{"formula": "the aqueous half-reaction [Cu(SO3)(H2O)3] + e⁻ ⇌ [Cu(SO3)(H2O)]⁻ + 2 H2O", "case": "ligand, in any protonation state: sulfite", "xc": "ωB97M-V/C-PCM//B3LYP-D4 with no outer waters and a literature proton hydration energy", "remark": "the same calculation in ωB97M-V/SMD missed its lab check", "E° vs SHE [V]": 0.21}
{"formula": "Si₂Cl₆ on Ni-terminated delta-Ni₂Si(100) (axes b < a < c)", "xc": "optB88-vdW//rev-vdW-DF2", "remark": "the same calculation in rev-vdW-DF2 missed its lab check on binding energies", "harmonic free energy of adsorption at 10 Pa and 200 °C [eV]": 0.17, "harmonic free energy of adsorption at 10 Pa and 300 °C [eV]": 0.44, "harmonic free energy of adsorption at 10 Pa and 400 °C [eV]": 0.70}
{"formula": "wurtzite GaN with Be on 8.33% of the cation sites and Ge on 8.33% of the cation sites", "case": "stress-free, one quasi-random Ga40Be4Ge4N48 cell", "xc": "r2SCAN meta-GGA", "remark": "not checked against measurements", "a-axis lattice constant [Å]": 3.152, "lattice parameter c [Å]": 5.134}
{"formula": "Rh(111) surface, no adsorbates or surface termination groups", "case": "reaction AlHMe2 → AlMe2* + H* (dissociative adsorption), 0.99 nm² cell", "xc": "r2SCAN+rVV10", "remark": "r2SCAN+rVV10's magnetism here may be an artefact; the saddle covers only a later part of the step", "ZPVE correction to the barrier height, referenced to the path's starting point [eV]": -0.05, "zero-point correction to ETS, with the separated reactants as the zero of energy [eV]": -0.01}